Computed values

Within ωB97M-V//ωB97X-D3(BJ), the gas-phase dissociation SeMe(iPr)⁺ → SeMe + iPr⁺ (remark: not checked against measurements) is found to have an E_diss at 0 K of 1.70 eV.
the gas-phase dissociation Co(CO)(NO)(CNMe)⁺ → Co(NO)(CNMe)⁺ + CO (CNMe: methyl isocyanide) was studied in ωB97M-V//ωB97X-D3(BJ) (remark: not checked against measurements; far from the other functionals; spin-contaminated; a ground state's spin is unsure), where its E_diss at 0 K equals 0.92 eV.
the gas-phase dissociation Si(NMe2)(OMe)2⁺ → Si(NMe2)(OMe) + OCH3⁺ (rearranged) was studied in ωB97M-V//ωB97X-D3(BJ) (remark: not checked against measurements), where its E_diss at 0 K equals 4.23 eV.
the breakup of the free negative ion TiF2(NH2)⁻ into TiF(NH2) and F⁻ fragments was studied in ωB97M-V//ωB97X-D3(BJ) (remark: not checked against measurements; a ground state's spin is unsure; spin-contaminated), where its E_diss at 0 K equals 3.66 eV.